We ran HSE06 hybrid DFT on a cobalt substitutional on indium (Co_In) in bixbyite In2O3 (charge -1, spin 3/2, on the In site with 6 O at a mean 2.19 Å, about C2 symmetry, nucleus: In with 6 O at 2.15 to 2.24 Å, 3.32 Å from the atom with the most spin, mean of 2 alike) (remark: rough, as it's sensitive to the k-mesh; the isotropic part lacks core polarization) and found that its A_iso(¹¹⁵In) is -8.53 MHz and its b(¹¹⁵In) (A∥ = a + 2b) is 0.35 MHz.